Calculated properties

| Compound | Space group | Case | Method | Remark | Result |
|---|---|---|---|---|---|
| the reaction Ru(cymene)(tmm)(g) + 28 O3(g) → Ru(s) + 14 CO2(g) + 10 H2(g) + 28 O2(g) | - | cymene: p-cymene, tmm: trimethylenemethane | CCSD(T) with measured sublimation enthalpies | - | change in enthalpy on reaction, ΔH, at 298 K -100.42 eV |
| H2O* + Cl* → HCl* + OH* step on the (110) surface of NiAl with mixed Al/Ni termination | - | - | harmonic transition-state theory on rev-vdW-DF2 | this method missed its lab check on barriers; a lower minimum lies just before the saddle | common logarithm of the rate constant of the forward reaction in s⁻¹ per site, at 200 °C and unit coverages 6.1; common logarithm of the rate constant of the forward reaction in s⁻¹ per site, at 300 °C and unit coverages 7.4; common logarithm of the rate constant of the forward reaction in s⁻¹ per site, at 400 °C and unit coverages 8.3 |
| Si(100)-(2×1), with one H on each dimer atom | - | reaction Si-H* + SiH3(NSi2H6) → Si-NSi2H6* + SiH4, 1.18 nm² cell | r²SCAN+rVV10 | the saddle covers only part of the step | d_TS(Si–N) of the bond formed in the reaction 2.12 angstrom; d_TS(Si–H) of the bond formed in the reaction 2.01 angstrom; Si–H separation at the saddle point for the bond that breaks 1.58 angstrom; lower bound on the imaginary frequency along the reaction coordinate at the transition state 93 cm^-1 |
| pristine Cu(111) surface | - | reaction RuCp2 → Ru(C5H5)* + C5H5* (dissociative adsorption), slab model with a 0.88 nm² lateral cell | rev-vdW-DF2//r²SCAN+rVV10 | not checked against measurements | energy of adsorption before reaction, with negative values for bound states -0.57 eV; E(product) − E(separated reactants) 0.43 eV; reaction energy relative to the separated reactants, product at the best site found -0.13 eV |
| gaseous GaCl2(OiPr) | - | name: dichloro(isopropoxo)gallium | ωB97M-V//ωB97X-D3(BJ) | not checked against measurements | VIE 10.43 eV; EA_vert 0.05 eV; electron affinity (adiabatic) 1.52 eV; negative-ion vertical detachment energy 3.00 eV |
| H_i defect in amorphous In-Ga-Zn oxide, cation ratio In:Ga:Zn = 3:2:1 | - | - | HSE06 (relaxed in HSE06) | a learned potential made the glass; not checked against measurements; some of its traps are shallow in r2SCAN, and may ionise in a larger cell | standard deviation σ across sites of the energy of H bound as O–H beside two trapped electrons with respect to hydridic H, both at charge -1 0.45 eV |
| [VO(C3H2O4)(OH)(H2O)2](aq) | - | distorted octahedral, singlet, ligand bound by 2 carboxyl O; ligand, in any protonation state: malonate | B3LYP-D4/C-PCM with no outer waters | - | smallest bond length r(V–O) to a ligand carboxyl group 1.867 angstrom; longest V–O coordination bond length to a carboxyl donor atom 1.956 angstrom; bond length R(V–O_oxo) 1.566 angstrom; V–O_OH distance 1.783 angstrom; min. V–water bond length 2.104 angstrom; longest V–O(H2O) bond 2.364 angstrom |
| a-InGaZnO4 | - | O atom (of a hydroxyl; neighbours Ga at 1.89 Å (which has 4 O), Zn at 2.03 Å (4 O); H at 0.984 Å; 0.98 Å from the defect) at interstitial H (charge +1; as a hydroxyl; nearest metals Ga at 2.3 Å, Ga at 2.4 Å, Zn at 2.6 Å, Zn at 2.6 Å and Ga at 2.9 Å) | r²SCAN | such values missed their lab check; a learned potential made the glass | C_Q (e²qQ/h) of ¹⁷O 7.53 MHz; EFG asymmetry parameter η 0.38 |
| methylated a-SiO2 (SiOCH model) with 2.8 Si-CH3 and 1.4 OH per nm² | - | reaction O-H* + Ru(EtCp)(dmpd) → O-Ru(EtCp)* + Hdmpd (Ru(EtCp)(dmpd) = (2,4-dimethylpentadienyl)(ethylcyclopentadienyl)ruthenium) at a full inhibitor layer of acetic acid (bound by AcOH + OH* → C2H3O2* + H2O; 0.7 per nm²), 1.45 nm² of surface per supercell | ωB97M-V//r²SCAN+rVV10 | not checked against measurements; one patch of a glass that a learned potential made; the slab may have a lower form; the top may be a constrained point on the way into the layer | transition-state energy relative to the separated reactants 1.01 eV; ΔE‡ (from the adsorbed state) 1.78 eV; inhibitor-induced shift in transition-state energy (inhibited minus uninhibited surface, each at its best site) 0.58 eV |
| CH3CH(CH3)O adsorbed on Al-terminated γ-TiAl(110) | - | slab area 1.37 × 10⁻¹⁴ cm² per cell | optB88-vdW//rev-vdW-DF2 | not checked against measurements; the surface itself rearranges | adsorbate formation energy, averaged over all adsorbates at 5.1/nm², with respect to CH4(g), H2O(g) and H2(g) 0.78 eV; adsorbate formation energy, averaged over all adsorbates at 5.8/nm², with respect to CH4(g), H2O(g) and H2(g) 1.02 eV |
| gaseous Cu(SiCl3) | - | - | ωB97X-D3(BJ) | - | electric dipole magnitude 5.52 D |
| TiTaN2 | I4_1/amd | vacancy-mediated nickel diffusion, atomically ordered alloy, impurity substituting for nitrogen and paired with a vacant nitrogen site | r²SCAN | not checked against measurements | solute–vacancy binding energy (positive = attractive) 0.19 eV |
| phosphosilicate glass with one P to eight Si (modelled as Si32P4O74) | - | one HF molecule, at one cell's bottleneck, centred 2.12 Å from the nearest atom of the undisturbed glass, closest contact H to O 1.96 Å | PBE0-D3(BJ) on r²SCAN+rVV10 geometries | not checked against measurements; the glass is a bond-switching model; a lower path may be missing | energy barrier for permeation from the gas phase to the highest saddle point on the most favourable path through the glass 0.11 eV; activation energy for diffusion, from the most stable site to the top of the easiest path through the glass 0.78 eV |
| gas-phase reaction Si5H12 → Si(SiH3)3 + SiH3 | - | - | CCSD(T)//PBE0-D3(BJ) | - | ΔH_diss(298 K) of the bond 303.7 kJ mol⁻¹ |
| amorphous Al2O3 | - | one N2 molecule, at one cell's bottleneck, centred 1.65 Å from the nearest atom of the undisturbed glass, closest contact N to Al 1.89 Å, at the transition state | r²SCAN+rVV10 | a learned potential made the glass; bonds of the glass change; for the intact gas, which may also react with the glass; the gas only turns or shifts at the saddle; the gas is partly an ion, which semilocal DFT favours; a lower path may be missing | highest harmonic normal-mode frequency of the gas species with the glass network fixed 2480 cm^-1; 2nd largest harmonic wavenumber of the guest species with the host immobilized 470 cm^-1; 3rd highest harmonic frequency of the guest (host atoms fixed) 420 cm^-1; 4th highest guest harmonic frequency in the frozen-host approximation 410 cm^-1; 5th highest guest harmonic frequency in the frozen-host approximation 350 cm^-1 |
| CoAl | Pm-3m | slip by 1/2[1-11] on (110), under 2% compressive biaxial strain in the plane | RPBE on r²SCAN geometries | not checked against measurements | unstable SFE with both in-plane and out-of-plane relaxation 1155 mJ/m² |
| MnP-type NiSi | - | diffusion of the Ga_Ni-V_Ni complex, path: the lowest for long-range travel along one line | r²SCAN | not checked against measurements | migration energy 2.25 eV |
| Pt | - | substitutional antimony atom | PBEsol | this method missed its lab check | relaxation volume 4.6 Å^3; strain derivative of the formation energy under tensile biaxial strain in the (111) plane -64 meV/%; strain derivative of the defect formation energy under uniaxial tension along [100] -14 meV/% |
| gaseous Ga(SiMe3)Cl2⁺ | - | doublet, cation of: dichloro(trimethylsilyl)gallium | ωB97X-D3(BJ) | - | ZPVE 3.098 eV |
| the gas-phase dissociative electron attachment e⁻ + EtC≡CEt → CH3CHCCCH2CH3 + H⁻ | - | parent molecule: 3-hexyne | r²SCAN-D4//ωB97X-D3(BJ) | not checked against measurements | minimum energy thermochemically required for the reaction at 0 K 2.69 eV |
| gas-phase reaction SnMe3Et → SnMe2Et + Me | - | - | PBE0-D3(BJ) | - | ΔH_diss(298 K) of the bond 283.4 kJ mol⁻¹; reaction entropy at a temperature of 298 K and a pressure of 1 bar 156 J/(mol K) |
| Cl⁻ + ZrH3 dissociation channel of isolated ZrH3Cl⁻ | - | - | ωB97M-V//ωB97X-D3(BJ) | not checked against measurements | reaction energy for dissociation at 0 K 2.89 eV |
| monoclinic HfO2 | P2_1/c | lithium interstitial, net spin moment: 0 μB for charge +1, 1 μB for charge 0 | r²SCAN | one charge is never the lowest (negative U); from an extrapolated curve; such barriers missed their lab check, and real ones can be far lower | height of the crossing point above the initial-state minimum in the configuration coordinate diagram, electron capture at q = +1 0.16 eV; non-radiative electron-capture barrier by Marcus theory, starting from charge state +1 0.18 eV |
| (111) SrTiO3/SrSnO3 perovskite SL | - | alternating 3 and 1 cation layers, zero stress, space group C2/m, pseudocubic axes with a ≤ b ≤ c | LDA | not checked against measurements; its symmetry isn't settled | lattice parameter along the a axis 3.877 angstrom; lattice constant b 3.900 angstrom; c-axis length 3.900 angstrom; V/f.u. 58.96 Å^3; mean metal–anion–metal bridging angle between octahedra 166.2 °; largest departure of a unit-cell angle from 90° 0.4 ° |
| bare Al(111) surface | - | surface Al atom (bonded to 9 Al, and to Mo of the adsorbate; 0.1 Å above the adsorbate-free surface's top heavy atom; one of 3 alike) beside the adsorbed product of the step Mo(CO)6 → Mo(CO)5* + CO*, surface coverage 0.91 nm⁻² | r²SCAN ΔSCF on r²SCAN+rVV10 geometries | its lab check passed, but had no case like this; the product may have lower forms | Al 2p3/2 XPS peak position on a Fermi-referenced binding-energy scale calibrated with one measured line 72.75 eV; XPS chemical shift of Al 2p3/2 from the substrate component 0.10 eV; Al 2p3/2 CLS in the initial-state approximation, relative to the substrate peak 0.18 eV; relaxation contribution to the Al 2p3/2 chemical shift with respect to the substrate peak -0.08 eV |
| interstitial F in amorphous In-Ga oxide (In:Ga = 1:5) | - | charge -1, as a fluoride ion, with F bonded to Ga at 1.96 Å, In at 2.22 Å | r²SCAN | a learned potential made the glass | highest harmonic wavenumber of the defect with the host atoms frozen 390 cm^-1; net atomic charge of that F from Bader analysis -0.79 e |
| P substituting for Al at the (112)[1-10] symmetric tilt grain boundary in θ-CuAl2 | - | 1.21 solute atoms per nm² | PBEsol | not checked against measurements; may include another fault beside the boundary; a lower structure may exist | minimum E_seg with respect to an equivalent bulk CuAl2 site (negative if bound) -0.28 eV |
| Cl-adsorbed Ag(111) (θ = 10.4 Cl/nm², initially adsorbate-free surface) | - | reaction HCl(g) → Cl(surface) + 1/2 H2(g), periodic surface cell, 0.86 nm² in area | r²SCAN+rVV10 | this method missed its lab check; a rebuilt layer, which a real surface needn't reach | mean energy change of the reaction on going from zero to this coverage -0.64 eV |
| atomic phosphorus adsorbed on Al-terminated Al3Ti(110) | - | - | RPBE//rev-vdW-DF2 | the same calculation in rev-vdW-DF2 missed its lab check | formation energy ΔE_f with respect to gaseous PH3 and H2 -0.62 eV |
| reaction RuHF3(g) + e⁻ → RuF3⁺(g) + H⁻(g) + e⁻ | - | - | B2GP-PLYP-D3(BJ)//ωB97X-D3(BJ) | not checked against measurements; a ground state's spin is unsure | minimum energy thermochemically required for the reaction at 0 K 12.31 eV |
| amorphous Si3N4 with 4.3 NH2 and 4.3 NH per nm² | - | HfCl4 adsorbed on a full inhibitor layer of butylamine (bound by BuNH2 → C4H11N*; 1.7 per nm²), less one molecule per cell,, 1.16 nm² cell | transition-state theory on optB88-vdW//r²SCAN+rVV10 | not checked against measurements; one patch of a glass that a learned potential made; the slab has a lower form; with estimated vibrations | Arrhenius E_a for molecular desorption at 250 °C 2.69 eV; decadic logarithm of the molecular desorption rate constant in s⁻¹ at 150 °C -13.2; decadic logarithm of the molecular desorption rate constant in s⁻¹ at 250 °C -7.1; decadic logarithm of the molecular desorption rate constant in s⁻¹ at 350 °C -2.9 |
| dissociation of adsorbed MoOBr2 into MoOBr* and Br* on Si-terminated t-MoSi2(112) (tetragonal) | - | - | optB88-vdW//rev-vdW-DF2 | this method puts whole depositions too far uphill | energy of reaction with all species adsorbed separately -0.64 eV |